1. MnAlGe (space group Pnma), (100) surface, 9.3 Å film: r2SCAN mean distance to the closest neighbouring atom 2.623 Å, distance between the top and bottom atomic planes of the slab 9.158 Å, separation of the closest pair of atoms 2.573 Å
2. orthorhombic BPt3 (space group P222_1): PBEsol near-Fermi-level density of states (DOS, window half-width ≈ 0.4 eV) 0.474 states/eV per atom
3. monoclinic InLuN5Sc2Y (space group C2): OFR2 (remark: doubtful: it includes the strain energy of another functional's geometry) enthalpy of mixing ΔH_mix from the C2 end members Y2Sc2InN5 and Lu2Sc2InN5 -0.889 meV atom⁻¹
4. trigonal Co7Ru5 (space group P3m1): rVV10 near-Fermi-level density of states (DOS, window half-width ≈ 0.4 eV) 1.172 states/eV per atom, spin polarization ratio near the Fermi energy -17.82 %, maximum local spin moment 1.644 μB
5. cubic MnNi2Zn (space group Fm-3m), Co substitutional on Ni, 1 of 16 replaced: PBEsol near-Fermi-level density of states (DOS, window half-width ≈ 0.4 eV) 0.595 states/eV per atom, spin polarization ratio near the Fermi energy -16.05 %, net spin magnetic moment per cell 34.63 μB, maximum local spin moment 3.263 μB
6. ScPd9Ag2 (space group P4/mmm), neutral Sc-on-Pd antisite (site 3 of 4), 24-atom cell: HSE06 near-Fermi-level density of states (DOS, window half-width ≈ 0.4 eV) 0.404 states/eV per atom
7. HfZrNbN3 (space group P-6m2), Sn substituting for Hf, 1 in 8: HSE06 near-Fermi-level density of states (DOS, window half-width ≈ 0.4 eV) 0.194 states/eV per atom
8. orthorhombic AlPd2Sr (space group Pmmn): r2SCAN cell volume per atom 22 Å^3/atom